Simulation summary

## Mo2S3Te in P3m1, Mo(S)^{×} (site 1 of 6), 36-atom host supercell
LDA results
remark: doubtful: the moment doesn't fit the electron count, so bands are partly filled on this k-mesh
net spin magnetization integrated over the cell: 2.125 Bohr magnetons
highest spin magnetic moment among all atomic sites: 1.482 Bohr magnetons

## Ge3N4 in I-43d, Bi(Ge), 1 out of 12
AM05 results
remark: doubtful: the moment doesn't fit the electron count, so bands are partly filled on this k-mesh
net spin magnetization integrated over the cell: 0.778 Bohr magnetons
highest spin magnetic moment among all atomic sites: 0.112 Bohr magnetons

## Ga4SbAs3 in P3m1, Ge(Ga) (site 3 of 4), 1 out of 16
LDA results
remark: doubtful
net spin magnetization integrated over the cell: 0.001 Bohr magnetons
highest spin magnetic moment among all atomic sites: 0.000 Bohr magnetons

## BeSiP2 in R3m, Vac(Be)^{×}, 52-atom host supercell
PBEsol results
remark: doubtful: the moment doesn't fit the electron count, so bands are partly filled on this k-mesh
net spin magnetization integrated over the cell: 0.748 Bohr magnetons
highest spin magnetic moment among all atomic sites: 0.075 Bohr magnetons

## BiSb3Te6 in Cm, Si substituting for Sb (site 3 of 3), 1 in 9
vdW-DF-C09 results
remark: doubtful
net spin magnetization integrated over the cell: 0.001 Bohr magnetons
highest spin magnetic moment among all atomic sites: 0.000 Bohr magnetons

## wurtzite ZnO in P63mc, N substituting for O, 1 in 18
PBEsol results
net spin magnetization integrated over the cell: 0.908 Bohr magnetons
highest spin magnetic moment among all atomic sites: 0.254 Bohr magnetons

## GeBiSbTe4, As substituting for Te (next to 3 Bi and 3 Sb) in a sheet, 25% As
LDA results
remark: doubtful
net spin magnetization integrated over the cell: 0.000 Bohr magnetons
highest spin magnetic moment among all atomic sites: 0.000 Bohr magnetons

## In2Al3As5 in C2, Pb substituting for Al (site 1 of 2), 1 in 9
PBEsol results
remark: doubtful
net spin magnetization integrated over the cell: 0.334 Bohr magnetons
highest spin magnetic moment among all atomic sites: 0.032 Bohr magnetons

## MgScGaSnN4 in Pm, Si(N) (next to 1 Ga, 2 Mg and 1 Sn), +3.6% biaxial strain in the (100) plane (indexed on the ordered cell), 1 in 16
LDA results
net spin magnetization integrated over the cell: 0.996 Bohr magnetons
highest spin magnetic moment among all atomic sites: 0.668 Bohr magnetons

## GaAlO3 in Cc, P(O) (next to 1 Al and 2 Ga), 1 out of 24
PBEsol results
net spin magnetization integrated over the cell: 1 Bohr magnetons
highest spin magnetic moment among all atomic sites: 0.338 Bohr magnetons

## Ge3SiO8 in Pmmm, Bi substituting for Ge (site 1 of 3), 1 in 9
r2SCAN results
remark: doubtful
net spin magnetization integrated over the cell: 0.332 Bohr magnetons
highest spin magnetic moment among all atomic sites: 0.082 Bohr magnetons

## BN in Cmc2_1, B(i)^{×}, biaxial ε∥ = +1% on (11-20), 32 atoms/cell
PBE results
net spin magnetization integrated over the cell: 1 Bohr magnetons
highest spin magnetic moment among all atomic sites: 0.923 Bohr magnetons

## GaAl3O6 in R3, Pb(Al) (site 2 of 3), 1 out of 12
PBEsol results
net spin magnetization integrated over the cell: 0.964 Bohr magnetons
highest spin magnetic moment among all atomic sites: 0.257 Bohr magnetons

## GeBi2Sb2S7 in P3m1, H(i)^{×}, 36-atom host supercell
rVV10 results
remark: doubtful
net spin magnetization integrated over the cell: 0.378 Bohr magnetons
highest spin magnetic moment among all atomic sites: 0.040 Bohr magnetons

## ZnGeN2 in R3m, C(N) (next to 1 Ge and 3 Zn), -0.8% biaxial strain in the (0001) plane (indexed on the ordered cell), 1 in 14
PBEsol results
remark: doubtful: the moment doesn't fit the electron count, so bands are partly filled on this k-mesh
net spin magnetization integrated over the cell: 0.653 Bohr magnetons
highest spin magnetic moment among all atomic sites: 0.135 Bohr magnetons

## TiSn2S2Se4 in P3m1, Nb substituting for Sn (next to 6 S), 25% Nb
rSCAN results
remark: doubtful: the moment doesn't fit the electron count, so bands are partly filled on this k-mesh
net spin magnetization integrated over the cell: 0.823 Bohr magnetons
highest spin magnetic moment among all atomic sites: 0.601 Bohr magnetons

## WSeS in P-6m2, Vac(W)^{×} (next to 3 S and 3 Se), 36-atom host supercell
LDA results
remark: doubtful
net spin magnetization integrated over the cell: 0.216 Bohr magnetons
highest spin magnetic moment among all atomic sites: 0.049 Bohr magnetons

## rocksalt ScN, Vac(Sc)^{×}, 32-atom host supercell
optB88-vdW results
net spin magnetization integrated over the cell: 0.997 Bohr magnetons
highest spin magnetic moment among all atomic sites: 0.102 Bohr magnetons

## Li2ZrTeO6 in R3, Mn(Li) (site 2 of 2), 1 out of 8
PBE results
remark: doubtful: the moment doesn't fit the electron count, so bands are partly filled on this k-mesh
net spin magnetization integrated over the cell: 4.888 Bohr magnetons
highest spin magnetic moment among all atomic sites: 4.363 Bohr magnetons

## ScGaO3 in Cm, Vac(Sc)^{×} (6-fold site), 30-atom host supercell
PBE results
net spin magnetization integrated over the cell: 3 Bohr magnetons
highest spin magnetic moment among all atomic sites: 0.533 Bohr magnetons

## Sb4S4BrI3 in Pm, As(S) (site 3 of 4), 1 out of 8
PBE+D3(BJ) results
remark: doubtful
net spin magnetization integrated over the cell: 1 Bohr magnetons

## alpha-CaAlF5 in C2/c, Vac(Al)^{×}, 28-atom host supercell
PBE results
net spin magnetization integrated over the cell: 3 Bohr magnetons
highest spin magnetic moment among all atomic sites: 0.591 Bohr magnetons

## Sc2AlN3 in P2/m, C substituting for N (site 2 of 4), 16.7% C
rSCAN results
remark: doubtful
net spin magnetization integrated over the cell: 0.129 Bohr magnetons
highest spin magnetic moment among all atomic sites: 0.051 Bohr magnetons

## MgZnO2 in R-3m, neutral Mg vacancy, 28-atom cell
PBEsol results
remark: doubtful: the moment doesn't fit the electron count, so bands are partly filled on this k-mesh
net spin magnetization integrated over the cell: 1.694 Bohr magnetons
highest spin magnetic moment among all atomic sites: 0.135 Bohr magnetons